Calculated properties

HSE06-D3(BJ)//r2SCAN+rVV10 with a ωB97M-V cluster correction gives the etch step (*CH2)SiF2(CH3) + HF(g) + NH3(g) → *CH3 + NH3(g) + SiF3(CH3)(g) (HF breaking the last Si-C back bond, with NH3 as the proton's relay) on α-cristobalite SiO2(101) at a single-silanol coverage of 4.9 groups/nm² (lateral cell size: 1.63 nm²) (remark: r2SCAN+rVV10 missed its lab check on barriers; a higher saddle may lie on the way; a lower adsorbed state, with the proton already passed, may exist; the saddle covers only a later part of the step) an activation barrier (from the adsorbed state) of 1.52 eV. HSE06-D3(BJ)//r2SCAN+rVV10 predicts that the reaction Si-H* + Hf(MeCp)2Me(OMe) → Si-Me* + HfH(MeCp)2(OMe) (Hf(MeCp)2Me(OMe) = methoxo(methyl)bis(methylcyclopentadienyl)hafnium) on Si(100)-(2×1):H with one H per dimer atom (1.18 nm² periodic slab model) (remark: r2SCAN+rVV10 missed its lab check on barriers) has an activation barrier (from the adsorbed state) of 1.34 eV and a transition-state energy (relative to the separated reactants) of 0.49 eV.